Calculated properties

1. ZnWN2 [P63mc], (10-15) surface: r2SCAN meta-GGA surface formation energy 2.30 J/m2
2. (100)-oriented CdTb2Te4 surface [Fd-3m]: r2SCAN+rVV10 surface formation energy 0.55 J/m2
3. (110)-oriented HgAu4Sb12 surface [Im-3]: r2SCAN meta-GGA surface formation energy 0.39 J/m2
4. (110)-oriented Ni4ZrSi2 surface [P42/mnm], no spin: r2SCAN meta-GGA surface formation energy 2.38 J/m2
5. Ni2Al5Ge [P21/m], (10-1) surface, no spin: r2SCAN meta-GGA surface formation energy 1.23 J/m2
6. NiIrGa3 [P3m1], (01-11) surface, no spin: r2SCAN+rVV10 surface formation energy 1.50 J/m2
7. (31-1)-oriented Bi4Rh3 surface [C2/m]: r2SCAN meta-GGA surface formation energy 0.63 J/m2
8. InHf3S6 [Cm], (001) surface: r2SCAN+rVV10 surface formation energy 0.16 J/m2